formula, symmetry, case, functional, remark, "energy of dissociatively adsorbed H₂S with adjacent fragments, using the r²SCAN functional [eV]"
NiWP, "P6̄2m, hexagonal", (112̄1) slab, r2SCAN meta-GGA, "on the NiP side of (11−21), S next to W, H to Ni and W", -2.99
Ga₂RuNi, "P4/mmm, tetragonal", (111) slab, r2SCAN meta-GGA, "on (111), S next to Ga and Ru, H to Ni and Ru", -1.14
GaPtZr₄, "I422, tetragonal", (211) slab, r2SCAN meta-GGA, "on the ZrPt side of (211), next to Zr", -3.63
RuNi₃Sc₂, "P6₃/mmc, hexagonal", (101̄0) slab, r2SCAN meta-GGA, "on (10−10), S next to Ni and Sc, H to Ni and Ru", -2.53
Pd₂TmSi, "Pnma, orthorhombic", (101) slab, r2SCAN meta-GGA, "on (101), S next to Tm, H to Pd and Tm", -1.94
L12 Pt3In, Pm-3m, (111) surface, r2SCAN meta-GGA, "on (111), S next to In and Pt, H to Pt", -0.96
ZnNiGd, "P6̄2m, hexagonal", (112̄1) slab, r2SCAN meta-GGA, "on the GdNi side of (11−21), next to Gd and Ni", -2.47
NdPd2Ge, Pnma, (101) surface, r2SCAN meta-GGA, "on (101), S next to Nd and Pd, H to Ge", -1.93